At the r²SCAN level, the intrinsic SF on (111) in SiC (F4̄3m) (2% biaxial tensile strain in the plane) (remark: not checked against measurements) shows a fault energy of 40.4 mJ/m².